First-principles data

r2SCAN predicts that SrNiSi (space group P213) has a mean net atomic charge of Sr from Bader analysis of 1.33 e, a mean net atomic charge of Ni from Bader analysis of -0.95 e and a mean net atomic charge of Si from Bader analysis of -0.39 e.
r2SCAN predicts that rhombohedral Pr2Zn17 (space group R-3m) has a mean net atomic charge of Pr from Bader analysis of 1.41 e and a mean net atomic charge of Zn from Bader analysis of -0.17 e.
r²SCAN+rVV10 predicts that monoclinic Br2Cl6OsTl3 (space group C2/m) has a mean net atomic charge of Tl from Bader analysis of 0.76 e, a mean net atomic charge of Os from Bader analysis of 1.65 e, a mean net atomic charge of Br from Bader analysis of -0.63 e and a mean net atomic charge of Cl from Bader analysis of -0.44 e.
r²SCAN+rVV10 gives tetragonal LiS4SbTl2 (space group I-4) a mean net atomic charge of Li from Bader analysis of 0.89 e, a mean net atomic charge of Tl from Bader analysis of 0.64 e, a mean net atomic charge of Sb from Bader analysis of 1.64 e and a mean net atomic charge of S from Bader analysis of -0.95 e.
r2SCAN gives trigonal AgO6TaW (space group P-31c) a mean net atomic charge of Ag from Bader analysis of 0.83 e, a mean net atomic charge of Ta from Bader analysis of 3.00 e, a mean net atomic charge of W from Bader analysis of 3.11 e and a mean net atomic charge of O from Bader analysis of -1.16 e.
r2SCAN predicts that cubic F10NaY3 (space group Fm-3m) has a mean net atomic charge of Na from Bader analysis of 0.95 e, a mean net atomic charge of Y from Bader analysis of 2.41 e and a mean net atomic charge of F from Bader analysis of -0.82 e.
r2SCAN predicts that Na3Pu2VSe6 (space group C2/m) has a mean net atomic charge of Na from Bader analysis of 0.86 e, a mean net atomic charge of Pu from Bader analysis of 1.75 e, a mean net atomic charge of V from Bader analysis of 1.34 e and a mean net atomic charge of Se from Bader analysis of -1.24 e.
r²SCAN+U predicts that monoclinic Cs3F6Np (space group C2/m) has a mean net atomic charge of Cs from Bader analysis of 0.92 e, a mean net atomic charge of Np from Bader analysis of 2.31 e and a mean net atomic charge of F from Bader analysis of -0.84 e.
r²SCAN+rVV10 predicts that orthorhombic C6H4N2O5 (space group P2_12_12_1) has a mean net atomic charge of C from Bader analysis of 0.24 e, a mean net atomic charge of H from Bader analysis of 0.27 e, a mean net atomic charge of O from Bader analysis of -0.64 e and a mean net atomic charge of N from Bader analysis of 0.34 e.
r²SCAN+rVV10 gives triclinic C6H8Cu2Mo3N6O10 (space group P-1) a mean net atomic charge of Cu from Bader analysis of 0.81 e, a mean net atomic charge of Mo from Bader analysis of 2.74 e, a mean net atomic charge of C from Bader analysis of 0.83 e, a mean net atomic charge of O from Bader analysis of -1.01 e, a mean net atomic charge of N from Bader analysis of -1.00 e and a mean net atomic charge of H from Bader analysis of 0.16 e.
r²SCAN+U predicts that triclinic MnO11P4 (space group P-1) has a mean net atomic charge of Mn from Bader analysis of 1.66 e, a mean net atomic charge of P from Bader analysis of 3.88 e and a mean net atomic charge of O from Bader analysis of -1.56 e.
r2SCAN gives tetragonal AgScTi (space group P4/nmm) a mean net atomic charge of Sc from Bader analysis of 1.38 e, a mean net atomic charge of Ti from Bader analysis of -0.37 e and a mean net atomic charge of Ag from Bader analysis of -1.01 e.